Computed values

hybrid DFT (HSE06) predicts that Mg on the Ta site in tetragonal Ta<sub>2</sub>MgO<sub>6</sub> (P4<sub>2</sub>/mnm, #136) has an E(2−/3−) - E<sub>VBM</sub> of 0.72 eV and an E<sub>CBM</sub> - E(2−/3−) of 3.68 eV.
r2SCAN+rVV10 with HSE06 band edges gives a Bi self-interstitial in monoclinic Bi<sub>2</sub>Te<sub>3</sub> (C2/m, #12) (remark: further charges may be stable; From another starting structure this defect rearranged the whole cell, so a lower form exists, its energies are upper limits, and its levels may be wrong) an E(3+/+) - E<sub>VBM</sub> of 0.44 eV, an E<sub>CBM</sub> - E(3+/+) of 0.10 eV, an E(+/0) - E<sub>VBM</sub> of 0.54 eV and a donor ionization energy (+/0) of 0.00 eV.